First-principles data

* CHOH(ad) on a Mo(110) slab preloaded with 2.3 C5H4Et groups per nm², 1.75 nm² of surface per periodic cell: rev-vdW-DF2 (remark: this method missed its lab check on clean surfaces; an adsorbed state may be short-lived; the clean surface's cell may differ in width) ΔΔE_ads vs. clean surface (positive = weaker binding) 0.22 eV
* CH$_3$O(ad) on a Rh(111) slab preloaded with 1.9 C5H4Et groups per nm², 1.57 nm² of surface per periodic cell: RPBE//rev-vdW-DF2 (remark: the same calculation in rev-vdW-DF2 missed its lab check on clean surfaces; the clean surface's cell may differ in width) ΔΔE_ads vs. clean surface (positive = weaker binding) 0.36 eV